the reaction NiCp(NO)* → Ni(cyclo[CCHCHCHCH])(NO)* + H* on Ni(111) by RPBE//rev-vdW-DF2 (remark: this method puts whole depositions too far uphill; a ligand is bound by another atom than usual) → reaction energy for separately adsorbed reactants and products 0.21 eV
reaction Ir(acac)(CO)2* + H* → Ir(CO)2* + Hacac* on Ir(211), Hacac: acetylacetone (enol), acac: acetylacetonate by RPBE//rev-vdW-DF2 (remark: this method puts whole depositions too far uphill) → reaction energy for separately adsorbed reactants and products -0.34 eV
hydrogen-transfer step NH3* + Me-amd* → NH2* + HMe-amd* over Ru(0001), HMe-amd: N,N'-dimethylacetamidine, Me-amd: N,N'-dimethylacetamidinate by rev-vdW-DF2 (remark: not checked against measurements) → reaction energy for separately adsorbed reactants and products 0.17 eV
the reaction H2O* + I* → HI* + OH* on Cu(111) by rev-vdW-DF2 (remark: not checked against measurements) → reaction energy for separately adsorbed reactants and products 1.60 eV
the reaction CH2C* → CH2* + C* on Co/Si-terminated CoSi(100) by r²SCAN+rVV10//rev-vdW-DF2 (remark: not checked against measurements; the surface itself rearranges; the slab's lower magnetic state isn't used) → reaction energy for separately adsorbed reactants and products 1.08 eV
splitting of CH3NH* into co-products CH3* and NH* on the (321) face of molybdenum by rev-vdW-DF2 (remark: not checked against measurements) → reaction energy for separately adsorbed reactants and products -0.91 eV
amorphous HfO2 with 6.7 OH per nm², reaction [C4H10O3P]H* + Hf(NMe2)4 → [C4H10O3P]Hf(NMe2)3* + HNMe2 (Hf(NMe2)4 = tetrakis(dimethylamido)hafnium) at a full inhibitor layer of butylphosphonic acid (bound by BuPO3H2 + OH* → PC4H10O3* + H2O; 3.3 per nm²), 1.19 nm² cell by optB88-vdW//r²SCAN+rVV10 (remark: not checked against measurements; one patch of a glass that a learned potential made; the separated products may be too high) → reaction energy between isolated reactants and isolated products -0.97 eV
Si(100)(2×1) with two H atoms per dimer (one on each Si), etch step F2(g) → F (on a further Si and a further Si) + F (on a further Si), with the surface's Si-Si and Si-Si parted (the first reaction of F2 near the Si-O back bond of (*O)(*Si)(*SiH)SiH; O inserted in one of its back bonds), 1.18 nm² cell by RPBE//r²SCAN+rVV10 (remark: not checked against measurements) → E(product) − E(separated reactants) -4.51 eV
splitting of Rh(C2H5)(PF3)2* into co-products Rh(PF3)2* and C2H5* on the (111) face of rhodium by rev-vdW-DF2 (remark: this method puts whole depositions too far uphill) → reaction energy for separately adsorbed reactants and products 0.08 eV
H-terminated Ge(111) (one H per surface Ge atom), etch step (*Ge)GeI3 → *GeI + GeI2(g) (GeI2 leaving), 1.25 nm² cell by r²SCAN+rVV10 (remark: not checked against measurements) → reaction energy (to the adsorbed products, before desorption) 0.35 eV
the reaction Ti(CH3)(Cp)* → Ti(CH3)* + (Cp)* on Si-terminated C49-TiSi2(021) (axes a < c < b) by r²SCAN+rVV10//rev-vdW-DF2 (remark: this method puts whole depositions too far uphill) → reaction energy for separately adsorbed reactants and products 1.12 eV
reaction Mo((CH3)3CN)2(N(CH3)2)(NH)* → Mo((CH3)3CN)2(NH)* + N(CH3)2* on Mo/N-terminated β-Mo2N(001) by rev-vdW-DF2 (remark: this method puts whole depositions too far uphill; the program warned about an electronic state) → reaction energy for separately adsorbed reactants and products 0.31 eV
bare W(110), reaction MoCl5 → MoCl4* + Cl* at a full inhibitor layer of butylphosphonic acid (bound by BuPO3H2 → PC4H10O3* + ½ H2; 5.4 per nm²), 1.48 nm² cell by r²SCAN+rVV10 (remark: not checked against measurements; a product has no bond to the surface, and might desorb; other bonds change too) → ΔE_rxn (separated reactants → adsorbed products) -1.62 eV
loss of one I atom from adsorbed SiICH3 to the surface, forming SiCH3* and I*, on Si-terminated MoSi2(112) in the tetragonal phase by RPBE//rev-vdW-DF2 (remark: not checked against measurements; the surface itself rearranges) → reaction energy for separately adsorbed reactants and products -0.43 eV
a-SiO2 slab with 4.1 surface OH per nm², reaction O-H* + Hf(NMe2)4 → O-Hf(NMe2)3* + HNMe2 (Hf(NMe2)4 = tetrakis(dimethylamido)hafnium) at a full inhibitor layer of CF3COOH (bound by CF3COOH + OH* → C2O2F3* + H2O; 3.4 per nm²), less one molecule per cell,, 1.45 nm² cell by HSE06-D3(BJ)//r²SCAN+rVV10 (remark: not checked against measurements; one patch of a glass that a learned potential made; the slab has a lower form) → ΔE_rxn (separated reactants → adsorbed products) -1.42 eV, reaction energy between isolated reactants and isolated products -1.14 eV
CH3CH_ads → CH2CH_ads + H_ads on silicon-terminated Mo3Si(110) by rev-vdW-DF2 (remark: not checked against measurements) → reaction energy for separately adsorbed reactants and products 0.22 eV
amorphous Si3N4 with 4.3 NH2 and 4.3 NH per nm², reaction N-H* + MoO2Cl2 → N-MoO2Cl* + HCl at a full inhibitor layer of benzotriazole (bound by benzotriazole + NH2* → C6H4N3* + NH3; 3.4 per nm²), 1.16 nm² cell by HSE06-D3(BJ)//r²SCAN+rVV10 (remark: not checked against measurements; its edge-sharing tetrahedra may be unusually reactive; one patch of a glass that a learned potential made; other bonds change too; the by-product is still bonded; the slab has a lower form) → reaction energy ΔEr from isolated reactants to the intermediate before by-product release -0.32 eV
bare (100) face of TiN, reaction [C6H6N]* + WCl5 → Cl* + [C6H6N]WCl4 at a full inhibitor layer of aniline (bound by aniline → C6H6N* + ½ H2; 4.5 per nm²), 1.78 nm² cell by rev-vdW-DF2//r²SCAN+rVV10 (remark: not checked against measurements; the separated products may be too high) → reaction energy between isolated reactants and isolated products -0.47 eV
a-TiO2 slab with 4.1 surface OH per nm², reaction O-H* + Hf(NMe2)4 → O-Hf(NMe2)3* + HNMe2 (Hf(NMe2)4 = tetrakis(dimethylamido)hafnium) at a full inhibitor layer of 3-hexyne (bound by hexyne + H* → C6H11*; 2.7 per nm²), 1.46 nm² cell by rev-vdW-DF2//r²SCAN+rVV10 (remark: not checked against measurements; one patch of a glass that a learned potential made) → reaction energy between isolated reactants and isolated products -0.22 eV
the reaction Al(CH3)F* → Al(CH3)* + F* on Al-terminated Al3Ta(110) by r²SCAN+rVV10//rev-vdW-DF2 (remark: this method puts whole depositions too far uphill) → reaction energy for separately adsorbed reactants and products 0.76 eV
CH3CHCH2(ads) → CH2CHCH2(ads) + H(ads) on CoAl(110) with mixed Al/Co termination by optB88-vdW//rev-vdW-DF2 (remark: not checked against measurements) → reaction energy for separately adsorbed reactants and products -0.20 eV